We ran ωB97X-D3(BJ) on gaseous Mo(CO)4(PH3)⁻ (doublet, anion of: tetracarbonyl(phosphine)molybdenum) and found that its maximum C-Mo-P angle is 178 deg.